First-principles data

hybrid DFT (HSE06) predicts that cubic perovskite caesium magnesium fluoride has a calculated bandgap of 9.00 eV.
r2SCAN+D3(BJ) gives the gallium aluminum arsenide GaAl₂As₃ (Cm, monoclinic) (Cm order with 44% unlike pairs) a calculated bandgap of 1.72 eV.
DFT-PBEsol predicts that the Cu-In compound Cu₂In (P6₃/mmc, hexagonal) (on the lattice of Au2In) has a calculated bandgap of 0.00 eV.
PBE+U predicts that the magnesium europium carbide Mg₅Eu₆C (R3̄c, rhombohedral) has a formation energy from the elements of 0.07 eV/atom.
DFT-PBEsol predicts that YScN2 (I41/amd) has a formation energy from the elements of -1.93 eV/atom.
DFT-PBEsol gives sodium tetrafluoroscandate (P6̄, hexagonal) (-1% biaxial strain in the (11-20) plane) (remark: doubtful) a m_h* (harmonic average over directions) of 5.772 m₀.
PET-OMat-S (machine-learned potential) predicts that the indium gallium aluminum antimonide InGaAlSb₃ (Cm, monoclinic) (Cm order with 57% unlike pairs) has a B_0 of 42 GPa.
DFT (r2SCAN) gives AgAlO2 (R3m) (at 3 GPa) a m_e* of 0.36 m₀.